DFT results

Formula & Space group & System & Method & Remark & Result \\
\hline
SrAu11Cu & P-1 & neutral Au vacancy (next to 9 Au and 1 Cu), 26-atom cell, from the pure elements & HSE06 & doubtful: it includes the strain energy of another functional's geometry & defect formation energy 0.83 eV \\
Ta4Mo5 & I4/mmm & (110) surface, 20.3 Å film & HSE06 & - & electronic density of states near the Fermi level (within about 0.2 eV) 0.572 states/eV per atom \\
La2NiAu2 & C2/m & - & AM05 & - & electronic density of states near the Fermi level (within about 0.2 eV) 0.594 states/eV per atom \\
AlAu6Pd2 & C2/m & (100)-oriented surface, film 14.1 angstroms in thickness & r2SCAN+SOC & - & electronic density of states near the Fermi level (within about 0.2 eV) 0.336 states/eV per atom \\
Fe2Co3 & R-3m & (0001) surface, 12.1 Å film & WC & - & calculated band-gap energy 0.00 eV \\
Cd2AlGa6Pd6 & R-3 & - & r2SCAN & - & crystal density 8.473 g/cm^3; mean distance to the closest neighbouring atom 2.529 Å; a-axis lattice constant 7.605 Å; unit-cell edge length c 15.36 Å; Al–neighbour distance averaged over the 6 closest atoms 2.548 Å; Cd–neighbour distance averaged over the 6 closest atoms 2.730 Å \\
Ga4PdRh3Y2 & C222 & - & SG4 & - & electronic density of states near the Fermi level (within about 0.4 eV) 0.567 states/eV per atom \\
Al5CuIr4 & P4/mmm & (110)-oriented surface, film 6.3 angstroms in thickness & PBEsol & - & electronic density of states near the Fermi level (within about 0.2 eV) 0.497 states/eV per atom \\
SnPtBaGe2 & I4mm & neutral O interstitial, 25-atom cell, μ_i = μ_i(pure element) & HSE06 & doubtful: it includes the strain energy of another functional's geometry & defect formation energy -2.09 eV \\
Pb3Ba & R-3m & (0001)-oriented surface, film 22.9 angstroms in thickness & r2SCAN & - & electronic density of states near the Fermi level (within about 0.2 eV) 0.456 states/eV per atom \\
Hg3MgCa2O6 & C2/m & - & HSE06 & - & calculated band-gap energy 3.68 eV \\
K2AuP & Cmcm & Hg substituting for Au, 1 in 8 & HSE06 & - & calculated largest spacing between adjacent energy levels near the Fermi level 1.298 eV; calculated energy gap between occupied and unoccupied states 0.000 eV \\